- amorphous InGaZnO$_{4}$ with a low mass density of 4.75 g cm⁻³, Ga atom (bonded to 4 O; 3.54 Å from the defect) at an O vacancy holding two H (charge 0; as two H on metals; the missing O was bonded to 2 In, 1 Ga and 1 Zn; nearest metals In at 2.0 Å, Ga at 2.3 Å, In at 2.5 Å, Zn at 2.5 Å and Zn at 3.4 Å): r²SCAN (remark: such values missed their lab check; a learned potential made the glass; the sign means little, as η is near 1) NQCC C_Q for Ga-71 -18.2 MHz, η (EFG) 0.91